freestanding (100)-oriented film of rocksalt MgO (Fm-3m, 5 cation layers thick), clean slab by r2SCAN+rVV10 (remark: not checked against measurements) → σ_surf along the 2.96 Å cell vector (tension-positive convention) 3.54 N/m, τ_⊥ (surface stress normal to the 2.96 Å cell edge, tension positive) 3.54 N/m, absolute off-diagonal component of the surface stress tensor, with one axis along the 2.96 Å cell edge 0.00 N/m
a-InGaZnO (In:Ga:Zn = 2:1:2), O atom (bonded to 2 In and 2 Zn; 3.17 Å from the defect) at an O vacancy holding one H (charge +1; as H on metal; the missing O was bonded to 2 In and 2 Zn; nearest metals Zn at 1.8 Å, Zn at 1.9 Å, In at 2.2 Å, In at 2.6 Å and Ga at 3.4 Å) by r2SCAN meta-GGA (remark: not checked against measurements; a learned potential made the glass; without the cell's charged background, about 0.2 eV higher per unit of positive charge; with the core hole its sign may differ) → initial-state O 1s core-level shift (CLS) from the mean O binding energy in the defect-free film 0.13 eV, defect-induced initial-state shift in the O 1s binding energy of the same atom 0.18 eV
Mo impurity at the (10-13) symmetric tilt boundary with [1-210] tilt axis in hexagonal close-packed Ru, 1 solute atom per 0.67 nm² by DFT (PBEsol) (remark: the same calculation in r2SCAN missed its lab check) → lowest segregation energy, referenced to a substitutional site in bulk Ru (negative values favour segregation) -0.28 eV
elementary step MoOI* + * → MoI* + O* on Mo(111) by harmonic transition-state theory on rev-vdW-DF2 (remark: this method missed its lab check on barriers) → base-10 logarithm of the forward reaction rate constant in s⁻¹ at 200 °C 3.6, base-10 logarithm of the forward reaction rate constant in s⁻¹ at 300 °C 5.2, base-10 logarithm of the forward reaction rate constant in s⁻¹ at 400 °C 6.4, common logarithm of the rate constant of the back reaction in s⁻¹ per site, at 300 °C and unit coverages 7.4